First-principles data

With r2SCAN, we obtain for an O atom (bonded to 2 In and 2 Ga; 3.04 Å from the defect) at interstitial H (charge -1; as a hydroxyl; nearest metals Ga at 2.4 Å, In at 2.5 Å, In at 2.6 Å, In at 2.6 Å and In at 2.9 Å) in In-Ga-O in the amorphous phase (In:Ga at. ratio 2:1) (remark: such values missed their lab check; a learned potential made the glass; it may ionize in a larger cell; metals trap two of the electrons, and in HSE06 such forms are almost never as stable as charge +1) a C_Q(¹⁷O) of 3.62 MHz and a quadrupolar asymmetry of 0.17. With HSE06 on r2SCAN geometries, we obtain for an O atom (bonded to 3 In and 1 Ga; 3.67 Å from the defect) at two interstitial H from a split H2 (charge 0; as one H on metal and a hydroxyl; the metals nearest to either H are In at 1.9 Å, In at 2.0 Å, In at 2.5 Å, In at 2.6 Å and In at 2.7 Å) in a-In–Ga–Zn–O with cation ratio In:Ga:Zn = 10:1:1 (remark: such values missed their lab check; a learned potential made the glass) a C_Q(¹⁷O) of -2.11 MHz.